Si$_{7}$C$_{3}$ (Cm), neutral vacancy on the Si sublattice (site 7 of 7), supercell of 30 atoms / PBEsol / electronic density of states near the Fermi level (within about 0.4 eV) 0.195 states/eV per atom
NiTiSi$_{4}$ (P4/mmm), Pt on the Ni site, 1/4 substitution / r2SCAN / electronic density of states near the Fermi level (within about 0.4 eV) 0.305 states/eV per atom
Al$_{5}$Mo (P6$_{3}$22), neutral vacancy on the Mo sublattice, supercell of 48 atoms / PBEsol / electronic density of states near the Fermi level (within about 0.4 eV) 0.247 states/eV per atom
VTaTi$_{2}$Si$_{4}$ (Pmm2), Zr on the vanadium site, 1/4 substitution / PBE / electronic density of states near the Fermi level (within about 0.4 eV) 0.587 states/eV per atom
YPtZn (I4mm), Cu substituting for Zn, 11.1% Cu / PBEsol / electronic density of states near the Fermi level (within about 0.4 eV) 0.396 states/eV per atom
VNb$_{4}$Ta$_{3}$N$_{8}$ (Cm) / PBEsol / electronic density of states near the Fermi level (within about 0.4 eV) 0.124 states/eV per atom
Si$_{2}$CGe (Pmn2$_{1}$) / r²SCAN+rVV10 / electronic density of states near the Fermi level (within about 0.4 eV) 0.085 states/eV per atom
TaSiC2 (P3m1) / LDA / electronic density of states near the Fermi level (within about 0.4 eV) 0.361 states/eV per atom
Pt$_{3}$S$_{2}$Se$_{4}$ (P$\bar{3}$m1) / PBE+D3(BJ) / electronic density of states near the Fermi level (within about 0.4 eV) 0.232 states/eV per atom
Cu$_{3}$Pt$_{2}$Co$_{3}$ (P4mm) / r2SCAN / electronic density of states near the Fermi level (within about 0.4 eV) 0.644 states/eV per atom / DOS spin polarization near E$_{F}$ -60.16 % / maximum local spin moment 2.053 μ_B
InAg$_{3}$ (P$\bar{3}$m1) / LDA (remark: doubtful) / electronic density of states near the Fermi level (within about 0.4 eV) 0.289 states/eV per atom
Ba2Ti2S5O (I4/mmm) / TPSS / electronic density of states near the Fermi level (within about 0.4 eV) 0.238 states/eV per atom